First-principles data

compound, space group, case, functional, remark, cell volume per atom [Å³ per atom]
PbGaAlO4 (lead gallium aluminum oxide), P4/nbm, -, MACE-MPA-0 (machine-learned potential), -, 15
Sc4As3Se, Pm-3m, -, SCAN+rVV10, -, 20
Mo-Ag-Cu compound Mo2Ag2Cu, I4mm, at 8 GPa, EAM (force field), doubtful: it relaxed to a cell whose proportions differ from the given one's by over 8%, 15
V-Cu compound V3Cu2, I4/mmm, at 3 GPa, DFT (LDA), -, 12